At the HSE06 level, a Si dangling bond (backed by two Si and one Ge) with added Cl near the interface of SiO2 on Si0.5Ge0.5(001) strained to Si (located in Si0.5Ge0.5, interface 2 at a distance of 0.8 Å) (remark: one site in one model; the site was built around H, so may be tight; a lower structure may be missing; not checked against measurements) shows a passivation reaction energy (negative if exothermic) exchanging atoms with Cl2 molecules (Fermi level at mid-gap of Si0.5Ge0.5) of -1.98 eV and a passivation reaction energy (negative if exothermic) from HCl, releasing 1/2 H2 (Fermi level at mid-gap of Si0.5Ge0.5) of -1.00 eV. According to PBEsol ΔSCF on HSE06 geometries, an O atom (bonded to 2 Si at 1.62 to 1.66 Å with an angle of 137°; 3.0 Å from the defect's centre; 0.8 Å into the amorphous SiO2 from the Si0.75Ge0.25/SiO2 interface at the channel's lower face) at a Si dangling bond (backed by two Ge and one O) with added OH (charge 0; 0.4 Å into the amorphous SiO2 from the Si0.75Ge0.25/SiO2 interface at the channel's lower face) in a stack of HfO2/SiO2/Si0.75Ge0.25(001) (channel strained to Si) (remark: atoms' shifts narrowly missed their lab check; one small model of the interface; the alloy is an ordered stand-in) has a core-level O 1s binding-energy shift (relative to the same atom without the defect) of 0.23 eV, an initial-state part of the O 1s shift (relative to the same atom without the defect) of 0.30 eV and a final-state (screening) part of the O 1s shift (relative to the same atom without the defect) of -0.07 eV.